DFT results

crystal	space group	case	functional	remark	result
CuAu-I AlGaAs₂	-	Rh_Al, chemically ordered alloy	r2SCAN with HSE06 band edges	such peaks were too low in GaN	emission peak if radiative (hole capture at charge -1) 0.85 eV
1T-HfS2	P-3m1	Pb on Hf's site	r2SCAN+rVV10 with HSE06 band edges	a charge may not be stable; such peaks were too low in GaN	emission peak if radiative (electron capture at charge -1) 0.65 eV
ferroelectric lithium tantalate	-	Re_Ta	r2SCAN with HSE06 band edges	such peaks were too low in GaN	emission peak if radiative (hole capture at charge +1) 1.98 eV
Si2CN4	Aea2	Nb on C's site	r2SCAN with HSE06 band edges	a charge may not be stable; such peaks were too low in GaN; this method missed its lab check on levels	emission peak if radiative (hole capture at charge 0) 1.53 eV
zircon-type hafnium orthosilicate	-	Pdᵢ	r2SCAN with HSE06 band edges	a lower state may be missing; such peaks were too low in GaN	emission peak if radiative (electron capture at charge +1) 2.61 eV
Al₇BN₈	Cm	Li_B, chemically ordered alloy	r2SCAN with HSE06 band edges + a polaron self-interaction correction	such peaks were too low in GaN	emission peak if radiative (electron capture at charge -1) 2.59 eV
stibnite antimony(III) sulfide	Pnma	P_Sb, Wyckoff 4c, CN = 6 (S), d_avg = 2.84 Å	r2SCAN+rVV10 with HSE06 band edges	such peaks were too low in GaN	emission peak if radiative (electron capture at charge +2) 0.51 eV
ScAl7N8	Cm	vanadium (V, which isn't a vacancy) on Sc's site, an ordered alloy	r2SCAN with HSE06 band edges	such peaks were too low in GaN; this method missed its lab check on levels	emission peak if radiative (hole capture at charge 0) 2.21 eV
In3AlAs4	P-43m	Nb on In's site, an ordered alloy	r2SCAN+rVV10 with HSE06 band edges	such peaks were too low in GaN	emission peak if radiative (hole capture at charge 0) 0.49 eV